Within r2SCAN+rVV10, the reaction [C4H9S]* + SiH2I2 → I* + [C4H9S]SiH2I* at a full inhibitor layer of butanethiol (bound by BuSH → C4H9S* + ½ H2; 5.6 per nm²), less one molecule per cell, on clean (100) surface of TiN (simulation cell cross-section 1.78 nm²) (remark: other bonds change too; the reference layer relaxed to a lower form) is found to have a reacting Si–S bond distance at the saddle point of 2.66 angstrom, a reacting I–Ti bond distance at the saddle point of 2.91 angstrom and a reacting Si–I bond distance at the saddle point of 2.53 angstrom.